Simulation summary

HSE06 on r2SCAN geometries predicts that an O atom (bonded to 2 Ga and 1 Zn at 1.82 to 2.01 Å) (the higher in coupling of 2 such) in amorphous InGaZnO4 of low density (4.75 g/cm³) (defect-free, quenched sample 2) (remark: such values missed their lab check; a learned potential made the glass) has a ¹⁷O quadrupole coupling C_Q (eQV_zz/h) of 6.04 MHz.